{"compound": "film of Pm3̄m Ti₃AlN (100) on Fm3̄m BaS (100)", "method": "r2SCAN+rVV10", "minimum distance across the interface d_min [Å]": 2.60, "interface dipole [eV]": 1.78}